MgK2BrClI2 (Immm)
functional: TASK
me*: 0.56 mₑ